Relaxed structures from a DFT study of interstitial H near the interface of amorphous HfO2 on monolayer WS2

They can include metastable forms and reference structures, such as a clean host or a free molecule. Learned potentials proposed many of the starting structures, and made any amorphous part.

A periodic cell (H9Hf46O96S32W16, charge -1), relaxed in r2SCAN+rVV10:
199
Lattice="12.6808 0 0 0 10.9819 0 0 0 19.6542" pbc="T T T"
S 1.22 1.139 1.527
S 4.382 1.144 1.531
S 7.558 1.143 1.52
S 2.799 3.87 1.52
S 5.964 3.885 1.507
S 9.164 3.879 1.523
S 12.312 3.868 1.506
S 1.224 6.629 1.488
S 4.375 6.644 1.525
S 7.562 6.642 1.507
S 10.736 6.635 1.493
S 2.813 9.391 1.521
S 5.972 9.383 1.544
S 12.332 9.395 1.507
S 10.739 1.154 1.559
S 9.151 9.402 1.554
W 2.802 0.229 3.101
W 5.971 0.231 3.097
W 9.137 0.242 3.105
W 12.327 0.223 3.102
W 1.215 2.977 3.087
W 4.389 2.975 3.098
W 7.556 2.981 3.073
W 10.74 2.991 3.12
W 2.801 5.71 3.067
W 5.976 5.72 3.067
W 9.146 5.724 3.064
W 12.325 5.708 3.051
W 1.227 8.459 3.072
W 4.388 8.467 3.095
W 7.553 8.46 3.089
W 10.756 8.461 3.067
S 5.981 3.9 4.639
S 9.132 3.911 4.648
S 1.223 6.625 4.63
S 4.391 6.622 4.636
S 7.563 6.628 4.632
S 10.737 6.626 4.618
S 9.156 9.354 4.624
S 12.333 9.361 4.633
S 1.214 1.143 4.661
S 4.387 1.144 4.665
S 7.546 1.161 4.657
S 10.726 1.151 4.665
S 2.807 3.898 4.654
S 12.331 3.919 4.654
S 2.8 9.368 4.656
S 5.976 9.376 4.667
H 8.994 10.114 6.699
H 11.236 7.491 7.02
O 2.483 2.098 7.234
H 9.008 3.445 7.16
O 11.928 10.706 7.274
O 12.052 2.613 7.35
H 6.288 5.487 7.45
O 12.124 7.569 7.39
O 9.166 10.796 7.358
Hf 10.726 1.22 7.539
O 1.604 4.822 7.625
O 6.701 6.36 7.572
O 3.645 6.684 7.653
O 5.336 3.941 7.811
O 4.321 9.864 7.818
O 8.934 2.858 7.933
O 1.919 9.852 7.985
Hf 3.115 0.594 8.335
O 5.186 1.159 8.271
Hf 3.603 4.79 8.301
Hf 1.036 2.915 8.35
O 11.027 5.035 8.351
Hf 12.668 9.342 8.437
O 7.577 9.022 8.488
Hf 0.115 5.881 8.582
Hf 3.265 8.295 8.642
Hf 6.611 2.653 8.67
Hf 5.993 10.261 8.855
O 1.306 7.579 9.064
O 7.514 0.729 9.252
O 1.055 1.186 9.325
Hf 7.222 7.087 9.28
O 10.474 0.765 9.443
O 9.137 6.493 9.434
O 10.722 8.904 9.435
Hf 9.105 10.104 9.423
O 2.988 3.26 9.605
O 7.489 4.481 9.571
Hf 9.623 4.454 9.627
O 5.316 8.159 9.574
O 0.599 4.322 9.914
O 3.728 5.612 10.178
O 3.194 0.256 10.336
O 0.473 9.772 10.384
O 5.969 2.602 10.531
O 12.205 6.605 10.462
O 11.139 3.248 10.597
O 3.073 8.367 10.762
O 5.817 10.621 10.791
O 8.452 8.591 10.868
O 8.574 2.714 11.002
Hf 10.231 7.411 10.966
O 6.513 6.29 11.11
Hf 1.195 0.613 11.222
Hf 0.897 7.998 11.196
O 8.886 0.004 11.326
Hf 10.327 1.621 11.323
Hf 4.637 7.056 11.3
Hf 7.117 1.13 11.444
O 10.274 5.396 11.394
Hf 2.968 4.062 11.473
Hf 6.868 4.227 11.574
Hf 12.22 4.733 11.659
Hf 4.066 10.265 11.88
O 1.533 5.495 11.981
O 1.817 2.387 12.136
O 11.66 8.332 12.143
O 12.059 0.825 12.203
O 4.912 4.287 12.298
O 5.244 8.666 12.516
O 2.111 10.335 12.514
Hf 8.284 9.365 12.785
O 4.596 0.733 13.031
O 6.898 2.513 13.048
O 8.237 4.752 13.037
O 9.313 7.463 13.005
O 1.551 7.971 13.042
O 3.775 6.604 13.1
O 7.166 10.951 13.206
O 9.834 1.773 13.299
O 12.344 3.657 13.398
O 9.983 9.904 13.534
O 2.825 4.121 13.722
O 12.227 6.231 13.653
Hf 1.818 6.149 14.013
Hf 11.097 8.012 14.087
Hf 11.208 0.445 14.157
Hf 1.37 2.707 14.219
O 6.072 6.024 14.159
Hf 8.584 3.106 14.296
Hf 4.69 4.55 14.45
Hf 8.096 6.367 14.403
Hf 5.019 7.783 14.357
O 7.213 8.393 14.407
Hf 1.649 9.548 14.398
Hf 5.932 0.987 14.467
O 12.287 9.672 14.56
O 1.771 0.648 14.697
O 3.605 9.195 14.845
O 4.796 2.584 15.15
O 10.035 6.24 15.144
Hf 11.632 4.863 15.199
O 12.466 1.832 15.36
O 0.994 4.669 15.368
O 3.555 6.023 15.428
O 1.41 7.641 15.373
O 7.549 1.891 15.548
O 10.231 3.355 15.464
O 7.85 4.612 15.518
O 5.742 10.409 15.689
O 10.186 0.629 15.81
O 9.947 8.785 15.878
O 2.272 2.688 16.212
O 12.021 6.678 16.384
O 5.297 7.89 16.378
O 7.891 7.005 16.477
O 5.335 4.607 16.577
Hf 7.124 8.972 16.588
O 1.686 9.766 16.647
Hf 1.308 0.812 16.745
Hf 3.952 9.632 16.862
Hf 11.248 2.174 17.051
Hf 4.249 2.572 17.119
Hf 10.2 7.187 17.119
O 11.84 4.183 17.188
Hf 0.867 7.851 17.238
O 8.102 10.62 17.155
O 3.373 0.625 17.345
Hf 7.236 5.155 17.337
O 12.083 0.162 17.378
Hf 3.853 6.127 17.431
Hf 10.272 10.261 17.351
Hf 7.768 1.643 17.515
Hf 1.228 4.087 17.522
O 1.729 6.095 17.721
O 3.146 8.061 17.842
O 5.826 1.667 17.936
O 0.498 2.233 18.033
O 11.603 8.529 17.964
O 3.342 4.144 18.067
O 9.768 1.355 18.207
O 7.857 3.522 18.157
O 9.205 5.734 18.243
O 8.945 8.587 18.233
O 5.709 9.544 18.152
O 5.726 6.194 18.519
H 5.905 10.422 18.516
H 9.592 4.943 18.637
H 5.901 6.994 19.028
H 8.837 8.494 19.187
H 0.992 4.413 19.421

A periodic cell (H9Hf46O96S32W16, charge -1), relaxed in r2SCAN+rVV10:
199
Lattice="12.6808 0 0 0 10.9819 0 0 0 19.6542" pbc="T T T"
S 1.333 1.251 1.543
S 4.482 1.253 1.538
S 7.659 1.252 1.505
S 10.86 1.253 1.54
S 6.066 3.998 1.515
S 9.271 3.988 1.509
S 12.45 3.991 1.528
S 1.349 6.743 1.525
S 7.661 6.744 1.5
S 10.86 6.738 1.493
S 2.915 9.492 1.525
S 6.071 9.493 1.542
S 9.269 9.508 1.524
S 12.454 9.494 1.497
S 2.906 3.997 1.565
S 4.472 6.751 1.554
W 2.909 0.333 3.112
W 6.08 0.342 3.093
W 9.248 0.35 3.08
W 12.433 0.321 3.102
W 1.331 3.076 3.123
W 4.502 3.082 3.107
W 7.668 3.088 3.063
W 10.852 3.094 3.092
W 2.912 5.828 3.124
W 6.086 5.831 3.079
W 9.255 5.832 3.054
W 12.442 5.83 3.083
W 1.334 8.567 3.081
W 4.496 8.578 3.11
W 7.665 8.57 3.073
W 10.868 8.572 3.056
S 7.664 1.269 4.643
S 6.103 4.006 4.644
S 9.249 4.012 4.632
S 7.681 6.744 4.629
S 10.832 6.741 4.614
S 9.267 9.468 4.601
S 12.434 9.464 4.639
S 1.315 1.234 4.672
S 4.502 1.25 4.671
S 10.824 1.255 4.651
S 2.928 3.996 4.689
S 12.425 4.018 4.661
S 1.327 6.748 4.671
S 4.519 6.743 4.665
S 2.908 9.479 4.67
S 6.098 9.49 4.663
H 8.998 10.098 6.693
H 11.228 7.438 7.015
O 2.464 2.039 7.248
H 9.001 3.414 7.172
O 11.898 10.657 7.296
O 12.047 2.575 7.361
H 6.272 5.441 7.445
O 12.109 7.513 7.403
O 9.139 10.78 7.36
Hf 10.714 1.189 7.556
O 1.572 4.764 7.629
O 6.681 6.316 7.569
O 3.617 6.635 7.628
O 5.31 3.89 7.795
O 4.29 9.798 7.837
O 8.921 2.82 7.939
O 1.893 9.778 7.999
Hf 3.081 0.523 8.345
O 5.149 1.104 8.277
Hf 3.576 4.743 8.278
Hf 1.028 2.855 8.373
O 11.003 4.976 8.374
O 7.543 8.984 8.486
Hf 12.642 9.284 8.45
Hf 0.089 5.823 8.59
Hf 6.573 2.604 8.671
Hf 3.245 8.22 8.665
Hf 5.958 10.216 8.868
O 1.287 7.508 9.082
O 7.481 0.69 9.255
O 1.031 1.116 9.331
Hf 7.183 7.052 9.28
O 9.097 6.437 9.439
O 10.684 8.86 9.434
Hf 9.075 10.069 9.419
O 10.451 0.729 9.455
O 2.973 3.214 9.593
O 7.449 4.423 9.573
Hf 9.584 4.402 9.641
O 5.276 8.091 9.593
O 0.609 4.272 9.952
O 3.664 5.59 10.149
O 3.161 0.182 10.346
O 0.443 9.693 10.4
O 5.929 2.558 10.534
O 12.156 6.556 10.455
O 11.116 3.204 10.603
O 3.041 8.293 10.801
O 5.784 10.581 10.799
O 8.417 8.554 10.856
O 8.548 2.671 11.011
Hf 10.19 7.364 10.961
O 6.489 6.246 11.112
Hf 1.16 0.526 11.232
Hf 0.874 7.911 11.216
Hf 10.299 1.58 11.339
Hf 4.598 6.966 11.337
O 8.856 10.948 11.323
Hf 7.082 1.089 11.445
Hf 2.875 4.043 11.445
O 10.234 5.349 11.408
Hf 6.815 4.186 11.571
Hf 12.178 4.695 11.669
Hf 4.026 10.197 11.894
O 1.483 5.518 11.982
O 1.766 2.332 12.107
O 12.031 0.775 12.222
O 11.622 8.266 12.151
O 4.842 4.32 12.261
O 5.249 8.616 12.484
O 2.079 10.276 12.54
Hf 8.251 9.326 12.772
O 4.561 0.67 13.041
O 6.845 2.482 13.045
O 8.186 4.709 13.035
O 9.266 7.422 12.991
O 1.481 7.932 13.079
O 3.737 6.602 13.176
O 7.145 10.919 13.207
O 9.806 1.733 13.315
O 12.301 3.623 13.394
O 9.953 9.866 13.521
O 2.762 4.068 13.685
O 12.186 6.199 13.704
Hf 1.776 6.138 14.06
Hf 11.039 7.978 14.083
Hf 11.18 0.394 14.173
Hf 1.318 2.634 14.172
O 6.014 5.981 14.188
Hf 8.542 3.063 14.296
Hf 5.042 7.795 14.348
Hf 8.046 6.318 14.394
O 7.19 8.35 14.384
Hf 5.899 0.941 14.467
Hf 4.623 4.505 14.451
Hf 1.604 9.463 14.452
O 12.228 9.609 14.603
O 1.694 0.577 14.7
O 3.59 9.166 14.83
O 4.772 2.545 15.14
O 9.987 6.224 15.137
Hf 11.56 4.846 15.233
O 12.43 1.811 15.366
O 0.934 4.604 15.361
O 1.416 7.57 15.447
O 7.518 1.851 15.549
O 10.182 3.331 15.485
O 7.806 4.564 15.519
O 3.444 5.841 15.499
O 5.735 10.366 15.688
O 10.159 0.599 15.823
O 9.784 8.774 15.883
O 2.261 2.637 16.131
O 5.311 7.864 16.347
O 11.943 6.616 16.483
O 7.841 6.944 16.461
O 5.286 4.528 16.62
Hf 7.131 8.938 16.591
O 1.659 9.714 16.663
Hf 1.283 0.753 16.751
Hf 3.932 9.548 16.859
Hf 11.223 2.134 17.064
Hf 4.229 2.499 17.117
Hf 10.098 7.172 17.119
O 11.828 4.131 17.205
O 8.067 10.611 17.202
O 3.349 0.576 17.324
Hf 1.23 4.028 17.329
Hf 7.182 5.115 17.337
O 12.051 0.169 17.411
Hf 0.789 7.816 17.399
Hf 10.214 10.233 17.371
Hf 7.741 1.626 17.522
Hf 3.793 6.017 17.472
O 3.172 7.932 17.764
O 5.801 1.626 17.948
O 1.638 5.962 17.863
O 11.424 8.558 17.931
O 0.547 2.249 18.046
O 3.248 4.016 18.094
O 9.738 1.353 18.22
O 7.811 3.501 18.185
O 8.784 8.531 18.239
O 5.686 9.477 18.153
O 9.144 5.71 18.26
O 5.676 6.16 18.522
H 5.885 10.346 18.534
H 9.521 4.924 18.672
H 5.827 7.008 18.96
H 1.055 8.43 19.21
H 8.624 8.395 19.178

A periodic cell (H9Hf46O96S32W16, net moment 1 μB), relaxed in r2SCAN+rVV10:
199
Lattice="12.6808 0 0 0 10.9819 0 0 0 19.6542" pbc="T T T"
S 1.249 1.41 1.54
S 4.406 1.413 1.535
S 7.581 1.411 1.519
S 5.994 4.148 1.522
S 9.185 4.141 1.536
S 12.352 4.144 1.534
S 1.254 6.894 1.517
S 4.4 6.909 1.538
S 7.583 6.898 1.508
S 10.758 6.886 1.516
S 2.842 9.659 1.523
S 5.994 9.659 1.543
S 9.176 9.672 1.529
S 12.359 9.657 1.501
S 10.77 1.418 1.554
S 2.824 4.146 1.552
W 2.829 0.496 3.107
W 5.998 0.5 3.098
W 9.165 0.506 3.093
W 12.352 0.483 3.1
W 1.247 3.233 3.119
W 4.419 3.238 3.103
W 7.584 3.241 3.084
W 10.768 3.248 3.114
W 2.833 5.984 3.1
W 6.001 5.987 3.079
W 9.166 5.985 3.078
W 12.35 5.984 3.084
W 1.255 8.727 3.073
W 4.417 8.736 3.098
W 7.58 8.726 3.075
W 10.777 8.724 3.058
S 6.009 4.166 4.649
S 7.585 6.905 4.639
S 10.748 6.9 4.627
S 9.18 9.619 4.602
S 12.355 9.617 4.626
S 1.235 1.393 4.67
S 4.417 1.41 4.671
S 7.578 1.418 4.661
S 10.747 1.4 4.665
S 2.845 4.158 4.676
S 9.163 4.166 4.657
S 12.348 4.175 4.672
S 1.252 6.904 4.653
S 4.427 6.901 4.655
S 2.828 9.638 4.659
S 6.01 9.644 4.662
H 9.018 10.094 6.72
H 11.241 7.428 7.021
O 2.506 2.032 7.234
H 9.024 3.395 7.18
O 12.067 2.567 7.344
O 11.904 10.657 7.287
O 12.131 7.508 7.387
O 9.16 10.772 7.39
H 6.312 5.408 7.454
Hf 10.726 1.191 7.58
O 1.609 4.758 7.624
O 6.73 6.28 7.573
O 3.657 6.609 7.655
O 5.346 3.862 7.81
O 4.325 9.784 7.834
O 8.954 2.795 7.942
O 1.919 9.774 7.981
Hf 3.118 0.518 8.336
O 5.192 1.081 8.277
Hf 1.051 2.847 8.348
Hf 3.612 4.713 8.291
O 11.022 4.977 8.354
Hf 12.662 9.281 8.424
O 7.588 8.953 8.508
Hf 0.117 5.812 8.582
Hf 3.265 8.215 8.65
Hf 6.611 2.576 8.682
Hf 5.998 10.188 8.866
O 1.307 7.506 9.072
O 7.518 0.66 9.281
O 1.055 1.108 9.311
Hf 7.227 7.016 9.285
O 10.725 8.83 9.444
Hf 9.119 10.037 9.443
O 10.484 0.704 9.477
O 9.139 6.423 9.454
O 2.992 3.179 9.595
O 7.496 4.395 9.582
Hf 9.628 4.391 9.632
O 5.318 8.072 9.588
O 0.594 4.248 9.904
O 3.742 5.524 10.178
O 3.185 0.174 10.34
O 0.456 9.699 10.375
O 5.968 2.525 10.547
O 12.207 6.532 10.47
O 11.136 3.175 10.601
O 3.075 8.279 10.775
O 5.805 10.553 10.798
O 8.464 8.517 10.891
O 8.571 2.638 11.044
Hf 10.238 7.335 10.988
O 6.522 6.21 11.122
Hf 1.185 0.516 11.203
Hf 0.888 7.934 11.194
Hf 4.641 6.965 11.307
Hf 10.328 1.558 11.355
O 10.274 5.319 11.406
O 8.899 10.91 11.353
Hf 7.121 1.046 11.455
Hf 2.987 3.967 11.463
Hf 6.876 4.147 11.581
Hf 12.224 4.66 11.654
Hf 4.058 10.176 11.879
O 1.554 5.391 11.975
O 1.818 2.288 12.109
O 12.066 0.746 12.232
O 11.663 8.254 12.172
O 4.92 4.226 12.31
O 5.258 8.587 12.507
O 2.092 10.228 12.502
Hf 8.299 9.277 12.802
O 9.316 7.371 13.038
O 1.538 7.867 13.043
O 4.566 0.623 13.069
O 6.883 2.416 13.075
O 8.226 4.661 13.065
O 3.787 6.537 13.144
O 7.156 10.852 13.21
O 9.832 1.677 13.336
O 12.327 3.55 13.384
O 12.211 6.113 13.609
O 9.989 9.805 13.577
O 2.83 3.999 13.704
Hf 1.846 6.054 13.991
Hf 11.111 7.904 14.13
Hf 11.213 0.338 14.17
Hf 1.361 2.581 14.155
O 6.054 5.937 14.214
Hf 8.561 3.002 14.316
Hf 5.052 7.727 14.35
Hf 8.083 6.27 14.423
O 7.215 8.303 14.421
Hf 1.655 9.441 14.392
Hf 5.929 0.88 14.474
Hf 4.688 4.438 14.467
O 12.298 9.563 14.6
O 1.742 0.539 14.686
O 3.62 9.129 14.844
Hf 11.602 4.768 15.144
O 4.821 2.485 15.172
O 10.006 6.118 15.171
O 0.979 4.567 15.325
O 12.471 1.758 15.375
O 1.506 7.526 15.378
O 10.219 3.263 15.48
O 7.823 4.507 15.544
O 3.497 5.811 15.481
O 7.556 1.77 15.577
O 5.761 10.304 15.716
O 10.204 0.533 15.839
O 9.94 8.697 15.934
O 2.294 2.591 16.132
O 12.019 6.703 16.226
O 5.284 7.79 16.374
O 7.888 6.922 16.513
O 5.314 4.486 16.638
Hf 7.122 8.881 16.601
Hf 1.303 0.723 16.735
O 1.689 9.673 16.654
Hf 3.945 9.516 16.864
Hf 11.242 2.116 17.053
Hf 4.261 2.458 17.134
Hf 10.215 7.068 17.138
O 11.854 4.155 17.151
Hf 0.895 7.738 17.223
O 3.366 0.531 17.327
Hf 1.257 3.995 17.297
O 8.108 10.501 17.254
O 12.096 0.135 17.436
Hf 7.223 5.058 17.363
Hf 10.278 10.19 17.385
Hf 7.76 1.546 17.546
Hf 3.844 5.985 17.458
O 1.656 5.934 17.831
O 3.114 7.915 17.815
O 11.711 8.515 17.935
O 5.815 1.559 17.962
O 0.547 2.242 18.021
O 3.269 4.005 18.078
O 9.772 1.301 18.212
O 7.823 3.423 18.194
O 9.173 5.631 18.245
O 5.697 9.387 18.172
O 9.075 8.476 18.316
O 5.697 6.108 18.54
H 5.906 10.234 18.593
H 9.561 4.869 18.69
H 11.621 6.866 18.793
H 5.857 6.943 18.997
H 8.954 8.291 19.252

A periodic cell (H9Hf46O96S32W16, net moment 1 μB), relaxed in r2SCAN+rVV10:
199
Lattice="12.6808 0 0 0 10.9819 0 0 0 19.6542" pbc="T T T"
S 7.745 1.361 1.442
S 1.475 1.34 1.526
S 4.617 1.347 1.549
S 10.971 1.32 1.54
S 6.198 4.089 1.524
S 9.4 4.066 1.501
S 12.578 4.064 1.52
S 7.794 6.838 1.5
S 10.991 6.8 1.47
S 3.077 9.588 1.533
S 6.22 9.596 1.549
S 9.424 9.602 1.517
S 12.609 9.569 1.485
S 3.051 4.079 1.566
S 1.498 6.814 1.553
S 4.62 6.85 1.563
W 9.389 5.913 3.045
W 11.043 8.622 3.035
W 3.037 0.428 3.111
W 12.59 0.386 3.074
W 6.233 0.455 3.098
W 9.275 0.484 3.061
W 1.462 3.158 3.116
W 4.635 3.172 3.117
W 7.795 3.158 3.06
W 10.977 3.17 3.081
W 3.064 5.909 3.127
W 6.225 5.923 3.087
W 12.557 5.901 3.075
W 1.486 8.659 3.081
W 4.646 8.675 3.115
W 7.816 8.663 3.067
S 10.933 1.313 4.623
S 6.243 4.094 4.649
S 9.385 4.092 4.627
S 7.828 6.84 4.628
S 10.96 6.814 4.607
S 12.583 9.547 4.621
S 9.434 9.571 4.57
S 1.434 1.318 4.661
S 4.633 1.339 4.676
S 7.77 1.384 4.693
S 3.056 4.081 4.694
S 12.548 4.088 4.654
S 1.461 6.827 4.659
S 4.662 6.837 4.673
S 3.052 9.57 4.67
S 6.252 9.586 4.665
H 8.971 10.098 6.681
H 11.256 7.457 6.925
H 8.937 3.413 7.161
O 2.433 2.073 7.259
O 11.843 10.674 7.291
O 11.984 2.595 7.375
H 6.241 5.44 7.41
O 12.094 7.533 7.399
O 9.086 10.767 7.367
Hf 10.652 1.203 7.518
O 1.525 4.781 7.63
O 6.644 6.313 7.56
O 3.577 6.641 7.623
O 5.275 3.891 7.794
O 4.247 9.815 7.84
O 8.871 2.835 7.942
O 1.848 9.8 7.997
Hf 3.537 4.746 8.248
Hf 3.044 0.548 8.339
O 5.111 1.109 8.284
Hf 0.973 2.874 8.357
O 10.974 4.992 8.383
Hf 12.594 9.309 8.435
O 7.503 8.977 8.503
Hf 0.053 5.847 8.583
Hf 3.192 8.237 8.639
Hf 6.536 2.603 8.654
Hf 5.921 10.218 8.862
O 1.244 7.527 9.094
O 7.439 0.684 9.27
O 0.976 1.136 9.322
Hf 7.145 7.043 9.264
O 10.385 0.749 9.439
O 9.059 6.448 9.44
O 10.647 8.867 9.448
Hf 9.034 10.073 9.418
O 2.938 3.217 9.585
O 7.414 4.426 9.573
Hf 9.548 4.416 9.627
O 5.235 8.1 9.58
O 0.583 4.28 9.962
O 3.62 5.592 10.138
O 3.106 0.22 10.348
O 0.391 9.717 10.397
O 5.897 2.551 10.527
O 12.116 6.565 10.459
O 11.069 3.216 10.614
O 2.998 8.334 10.78
O 5.731 10.579 10.805
O 8.376 8.555 10.882
O 8.492 2.669 11.038
Hf 10.148 7.378 10.965
O 6.431 6.235 11.104
Hf 1.107 0.546 11.209
Hf 0.821 7.939 11.203
Hf 10.246 1.583 11.322
Hf 4.555 6.993 11.284
O 8.806 10.942 11.342
Hf 2.818 4.045 11.405
O 10.187 5.361 11.406
Hf 7.035 1.082 11.45
Hf 6.775 4.177 11.551
Hf 12.13 4.715 11.658
Hf 3.972 10.201 11.867
O 1.438 5.522 11.976
O 1.724 2.337 12.123
O 11.983 0.787 12.226
O 11.583 8.275 12.169
O 4.783 4.257 12.257
O 5.156 8.61 12.519
O 2.021 10.29 12.534
Hf 8.204 9.322 12.792
O 8.134 4.683 13.028
O 9.216 7.42 13.017
O 4.471 0.622 13.099
O 6.76 2.458 13.068
O 3.683 6.568 13.102
O 1.459 7.942 13.07
O 7.075 10.903 13.236
O 9.745 1.704 13.31
O 12.273 3.627 13.412
O 9.915 9.848 13.539
O 12.129 6.172 13.625
O 2.691 4.089 13.708
Hf 1.742 6.127 14.007
Hf 11.007 7.952 14.105
Hf 11.123 0.381 14.153
Hf 1.275 2.632 14.166
O 5.966 5.962 14.153
Hf 8.459 3.016 14.284
Hf 4.93 7.731 14.341
Hf 4.588 4.474 14.368
Hf 7.989 6.3 14.375
O 7.102 8.333 14.422
Hf 1.564 9.5 14.41
Hf 5.82 0.9 14.5
O 12.201 9.599 14.634
O 1.659 0.595 14.711
O 3.508 9.129 14.907
O 4.683 2.542 15.148
Hf 11.495 4.823 15.144
O 9.913 6.172 15.132
O 12.386 1.82 15.376
O 10.129 3.298 15.432
O 0.886 4.699 15.411
O 3.495 5.934 15.421
O 1.365 7.572 15.419
O 7.767 4.541 15.494
O 7.438 1.821 15.584
O 10.111 0.586 15.813
O 5.622 10.324 15.758
O 9.726 8.766 15.892
O 2.174 2.682 16.179
O 11.871 6.781 16.24
O 5.206 7.772 16.393
O 7.816 6.921 16.475
O 5.303 4.518 16.609
Hf 7.065 8.896 16.606
O 1.589 9.74 16.706
Hf 1.209 0.801 16.752
Hf 3.839 9.574 16.896
Hf 11.106 2.158 17.032
Hf 4.143 2.639 17.1
O 11.695 4.198 17.142
Hf 10.051 7.172 17.093
Hf 0.652 7.889 17.216
O 7.985 10.566 17.183
O 3.298 0.599 17.29
Hf 7.263 5.043 17.341
O 12 0.199 17.416
Hf 1.08 4.082 17.354
Hf 4.052 6.156 17.355
Hf 10.157 10.258 17.382
Hf 7.626 1.566 17.566
O 2.929 7.818 17.765
O 5.681 1.77 17.942
O 11.463 8.565 17.916
O 0.439 2.325 18.024
O 3.098 4.368 17.958
O 7.936 3.429 18.134
O 9.673 1.273 18.194
O 0.9 6.055 18.244
O 5.58 9.332 18.182
O 9.15 5.704 18.259
O 8.809 8.536 18.255
O 5.804 6.102 18.525
H 9.565 4.969 18.728
H 5.796 10.032 18.811
H 1.371 6.178 19.088
H 6.01 6.825 19.132
H 8.698 8.399 19.204
